First-principles data

Hf1 K2 Li2 Se4(010) slab in C2/m, 4.0 Å thick layer by DFT-PBEsol -> ionization energy 4.79 eV